Simulation summary

With r²SCAN, we obtain for interstitial F in amorphous In-Ga oxide (In:Ga = 1:5) (charge -1, as a fluoride ion, with F bonded to Ga at 1.98 Å, Ga at 2.04 Å) (remark: a learned potential made the glass) a highest local vibrational mode frequency of the defect (harmonic, frozen host) of 382 cm⁻¹ and an AIM charge q(F) of that atom of -0.80 e.

With r²SCAN, we obtain for F on O's site in amorphous InGaZnO4 of low density (4.75 g/cm³) (charge -1, as a fluoride ion, with two electrons trapped near it, with F bonded to Ga at 1.84 Å, Zn at 2.17 Å) (remark: a learned potential made the glass; in a larger cell the conduction band may take its electrons) a highest local vibrational mode frequency of the defect (harmonic, frozen host) of 470 cm⁻¹ and an AIM charge q(F) of that atom of -0.79 e.